Task: estimate the r2SCAN+rVV10 result for Im-3m Ta(110) on P21/c ZnAs2(100) (remark: this method failed a lab check: work of separation).
Answer: work of separation 2.17 J/m²

Task: estimate the r2SCAN+rVV10 result for Fm-3m SnTe(110) on R-3 CaSnO3(10-14).
Answer: work of separation 0.673 J/m², shortest distance across 2.10 Å and interface dipole 0.0206 eV

Q: What does r2SCAN+rVV10 give for CuZn(110) on top of HfN(110) (rock salt structure)?
A: The work of separation is 2.92 J/m², the work of adhesion (at most twice the metal's surface energy) is 2.92 J/m², the contact angle is 35.9 degrees and the spacing is 2.28 Å.

Task: estimate the r2SCAN+rVV10 result for orthorhombic SrCaSi(101) covered by rocksaline MgMoN2(0001), lattice match 2.
Answer: work of separation 1.87 J/m², shortest distance across 2.41 Å and interface dipole -0.0673 eV